Simulation summary

formula & symmetry & theory & result \\
\hline
cubic TaCu$_{3}$Po$_{4}$ & P$\bar{4}$3m & r2SCAN+rVV10 shifted to the HSE06 gap & zero-frequency electronic refractive index 3.26; electronic dielectric constant 10.6; 589 nm refractive index 4.20; E$_{onset}$ (direct absorption, α = 1/μm) 1.98 eV; calculated absorption onset relative to the band gap 0.63 eV; E$_{onset}$ (direct absorption, α = 10/μm) 2.29 eV \\
cubic strontium phosphide & Ia$\bar{3}$ & r2SCAN+rVV10 shifted to the HSE06 gap & zero-frequency electronic refractive index 2.39; electronic dielectric constant 5.69; 589 nm refractive index 2.76; E$_{onset}$ (direct absorption, α = 1/μm) 2.41 eV; calculated absorption onset relative to the band gap 0.38 eV; E$_{onset}$ (direct absorption, α = 10/μm) 2.65 eV \\
monoclinic Na$_{5}$LiCl$_{6}$ & C2/m & r2SCAN shifted to the HSE06 gap & zero-frequency electronic refractive index 1.60; electronic dielectric constant 2.56; 589 nm refractive index 1.62; long-wavelength Δn 0.000; birefringence at a wavelength of 589 nm 0.000; Abbe number V$_{d}$ 49 \\
Pb2RuO5 & I4mm & r2SCAN+rVV10 shifted to the HSE06 gap & zero-frequency electronic refractive index 2.32; electronic dielectric constant 5.36; 589 nm refractive index 2.62; long-wavelength Δn 0.091; birefringence at a wavelength of 589 nm 0.158; E$_{onset}$ (direct absorption, α = 1/μm) 2.20 eV \\
Cs2Rb3IO6 & C2/m & r2SCAN shifted to the HSE06 gap & zero-frequency electronic refractive index 1.74; electronic dielectric constant 3.03; 589 nm refractive index 1.77; long-wavelength Δn 0.027; birefringence at a wavelength of 589 nm 0.031; Abbe number V$_{d}$ 36 \\
monoclinic Cs$_{2}$SnSe$_{3}$ & C2/m & r2SCAN+rVV10 shifted to the HSE06 gap & zero-frequency electronic refractive index 2.10; electronic dielectric constant 4.40; 589 nm refractive index 2.22; long-wavelength Δn 0.121; birefringence at a wavelength of 589 nm 0.140; Abbe number V$_{d}$ 9.8 \\
monoclinic Sr$_{4}$AsPCl$_{2}$ & P2/m & r2SCAN+rVV10 shifted to the HSE06 gap & zero-frequency electronic refractive index 2.28; electronic dielectric constant 5.19; 589 nm refractive index 2.62; long-wavelength Δn 0.019; birefringence at a wavelength of 589 nm 0.173; E$_{onset}$ (direct absorption, α = 1/μm) 2.22 eV \\
C14H8Cl5O3PS & P-1 & r2SCAN+rVV10 shifted to the HSE06 gap & zero-frequency electronic refractive index 1.77; electronic dielectric constant 3.14; 589 nm refractive index 1.81; long-wavelength Δn 0.289; birefringence at a wavelength of 589 nm 0.320; Abbe number V$_{d}$ 28 \\
monoclinic AuIrS$_{4}$ & P2/m & r2SCAN shifted to the HSE06 gap & zero-frequency electronic refractive index 3.51; electronic dielectric constant 12.3; 589 nm refractive index 4.03; long-wavelength Δn 0.713; birefringence at a wavelength of 589 nm 1.577; E$_{onset}$ (direct absorption, α = 1/μm) 1.57 eV \\
Cd7ZnTe8 & F-43m & r2SCAN+rVV10 shifted to the HSE06 gap & zero-frequency electronic refractive index 2.69; electronic dielectric constant 7.23; 589 nm refractive index 3.00; E$_{onset}$ (direct absorption, α = 1/μm) 1.64 eV; calculated absorption onset relative to the band gap 0.03 eV; E$_{onset}$ (direct absorption, α = 10/μm) 2.86 eV \\
LaPS4 & P21/m & r2SCAN+rVV10 shifted to the HSE06 gap & zero-frequency electronic refractive index 2.38; electronic dielectric constant 5.67; 589 nm refractive index 2.51; long-wavelength Δn 0.196; birefringence at a wavelength of 589 nm 0.231; E$_{onset}$ (direct absorption, α = 1/μm) 3.11 eV \\
orthorhombic EuB$_{5}$O$_{7}$F$_{3}$ & Cmc2$_{1}$ & r2SCAN shifted to the HSE06 gap & zero-frequency electronic refractive index 1.53; electronic dielectric constant 2.33; 589 nm refractive index 1.54; long-wavelength Δn 0.057; birefringence at a wavelength of 589 nm 0.059; Abbe number V$_{d}$ 71 \\
tetragonal Na$_{2}$Tl$_{3}$I$_{3}$Br$_{2}$ & I4/mmm & r2SCAN shifted to the HSE06 gap+SOC & zero-frequency electronic refractive index 2.14; electronic dielectric constant 4.57; 589 nm refractive index 2.32; long-wavelength Δn 0.077; birefringence at a wavelength of 589 nm 0.146; E$_{onset}$ (direct absorption, α = 1/μm) 2.59 eV \\
monoclinic CsKTl$_{2}$Br$_{4}$ & P2/m & r2SCAN+rVV10 shifted to the HSE06 gap & zero-frequency electronic refractive index 1.87; electronic dielectric constant 3.50; 589 nm refractive index 1.93; long-wavelength Δn 0.012; birefringence at a wavelength of 589 nm 0.014; Abbe number V$_{d}$ 21 \\
monoclinic C$_{12}$H$_{6}$O$_{4}$S$_{4}$ & P2$_{1}$/c & r2SCAN+rVV10 shifted to the HSE06 gap & zero-frequency electronic refractive index 2.16; electronic dielectric constant 4.65; 589 nm refractive index 3.37; long-wavelength Δn 0.585; birefringence at a wavelength of 589 nm 2.622; E$_{onset}$ (direct absorption, α = 1/μm) 1.95 eV \\
hexagonal La$_{3}$NiFeS$_{7}$ & P6$_{3}$ & r2SCAN shifted to the HSE06 gap & zero-frequency electronic refractive index 2.62; electronic dielectric constant 6.84; 589 nm refractive index 2.87; long-wavelength Δn 0.012; birefringence at a wavelength of 589 nm 0.036; E$_{onset}$ (direct absorption, α = 1/μm) 2.48 eV \\
cubic Cs$_{2}$LiScAt$_{6}$ & Fm$\bar{3}$m & r2SCAN shifted to the HSE06 gap+SOC & zero-frequency electronic refractive index 2.21; electronic dielectric constant 4.86; 589 nm refractive index 2.48; E$_{onset}$ (direct absorption, α = 1/μm) 2.36 eV; calculated absorption onset relative to the band gap 0.03 eV; E$_{onset}$ (direct absorption, α = 10/μm) 2.57 eV \\
monoclinic C$_{14}$H$_{24}$O$_{2}$ & P2$_{1}$ & r2SCAN+rVV10 shifted to the HSE06 gap & zero-frequency electronic refractive index 1.62; electronic dielectric constant 2.62; 589 nm refractive index 1.63; long-wavelength Δn 0.028; birefringence at a wavelength of 589 nm 0.030; Abbe number V$_{d}$ 66 \\
orthorhombic Ba$_{2}$MnTe$_{3}$ & Pnma & r2SCAN+rVV10 shifted to the HSE06 gap & zero-frequency electronic refractive index 2.51; electronic dielectric constant 6.31; 589 nm refractive index 2.78; long-wavelength Δn 0.019; birefringence at a wavelength of 589 nm 0.030; E$_{onset}$ (direct absorption, α = 1/μm) 2.46 eV \\
orthorhombic BiInSn$_{2}$Se$_{5}$ & Cmc2$_{1}$ & r2SCAN+rVV10 shifted to the HSE06 gap & zero-frequency electronic refractive index 3.63; electronic dielectric constant 13.2; 589 nm refractive index 5.15; long-wavelength Δn 0.356; birefringence at a wavelength of 589 nm 1.213; E$_{onset}$ (direct absorption, α = 1/μm) 1.53 eV \\
orthorhombic NH$_{4}$PO$_{2}$F$_{2}$ & Pnma & r2SCAN+rVV10 shifted to the HSE06 gap & zero-frequency electronic refractive index 1.46; electronic dielectric constant 2.14; 589 nm refractive index 1.47; long-wavelength Δn 0.051; birefringence at a wavelength of 589 nm 0.053; Abbe number V$_{d}$ 92 \\
rhombohedral KCeS$_{2}$ & R$\bar{3}$m & r2SCAN+rVV10 shifted to the HSE06 gap & zero-frequency electronic refractive index 2.01; electronic dielectric constant 4.05; 589 nm refractive index 2.08; long-wavelength Δn 0.110; birefringence at a wavelength of 589 nm 0.133; Abbe number V$_{d}$ 19 \\
triclinic WHBr$_{6}$ & P$\bar{1}$ & r2SCAN+U+rVV10 shifted to the HSE06 gap & zero-frequency electronic refractive index 2.51; electronic dielectric constant 6.30; 589 nm refractive index 2.53; long-wavelength Δn 0.528; birefringence at a wavelength of 589 nm 0.292; E$_{onset}$ (direct absorption, α = 1/μm) 1.26 eV \\
triclinic RbPuH$_{2}$Cl$_{8}$ & P$\bar{1}$ & r2SCAN+rVV10 shifted to the HSE06 gap & zero-frequency electronic refractive index 1.80; electronic dielectric constant 3.23; 589 nm refractive index 1.90; long-wavelength Δn 0.059; birefringence at a wavelength of 589 nm 0.091; E$_{onset}$ (direct absorption, α = 1/μm) 2.56 eV \\